tetragonal Pd2Ag11Zn7 (space group P4/mmm), (113) slab
functional: DFT-PBEsol
surface formation energy: 1.18 J m⁻²

CuS2 (space group Pnnm), (201) surface
functional: r²SCAN+rVV10
surface formation energy: 0.61 J m⁻²

monoclinic Li14Mg4Cd2ZnSi7Te28 (space group Cm), (20-1) slab
functional: DFT-r2SCAN
remark: perhaps lowered by a distortion
surface formation energy: 0.28 J m⁻²

cubic Cs2LiBiO3 (space group P2_13), (110) slab
functional: DFT-r2SCAN
surface formation energy: 0.23 J m⁻²

Nb5GeSb2 (space group I4/mcm), (112) surface
functional: r²SCAN+rVV10
surface formation energy: 1.84 J m⁻²

tetragonal AgZnAuI4 (space group I-4), (110) slab
functional: DFT-r2SCAN
surface formation energy: 0.05 J m⁻²

orthorhombic (NO)(BF4) (nitrosyl fluoroborate) (space group Pnma), (110) slab
functional: r²SCAN+rVV10
surface formation energy: 0.23 J m⁻²

Ba2YMgSb3 (space group P63/mmc), (10-12) surface
functional: DFT-r2SCAN
surface formation energy: 0.69 J m⁻²